At the r2SCAN+rVV10 level, the lanthanum aluminum oxide La3AlO (Pm-3m, #221) (remark: metallic, and in good metals electrons carry most of the heat) shows a κ_e at 300 K (Wiedemann–Franz, r2SCAN) of 32 W/m·K, a B/G of 1.73, a longitudinal acoustic velocity of 4.63 km s⁻¹, a transverse sound velocity of 2.65 km s⁻¹, a Debye sound velocity v_D of 2.94 km s⁻¹, a θ_Debye of 298 K and a lower limit of lattice thermal conductivity of 0.64 W/m·K.
According to r2SCAN+rVV10, the barium silver nitride Ba6AgN2 (C2/m, #12) has a (ρλ)_max (worst transport axis) of 133 ×10⁻¹⁶ Ω m² and a transport spin polarization P_t of -11 %.
At the r2SCAN meta-GGA level, intermetallic Zr2Pt2In (P4/mbm, #127) shows a size of the In NMR quadrupolar coupling C_Q of 150 MHz and a highest NQR transition frequency for In of 25.1 MHz.
According to r2SCAN meta-GGA, Pt2RhIn (I4/mmm) has a DOS(E_F) (with SOC) of 0.76 per eV per atom.